Computed values

TiGeO4 in Cmmm, (010) surface, 9.6 Å film by PBE0 => CBM depth below vacuum 5.9 eV
(100)-oriented RuCoNi surface in No. 11, slab thickness = 8.7 Å by r2SCAN+rVV10 => magnetization M 1.2 Bohr magnetons per atom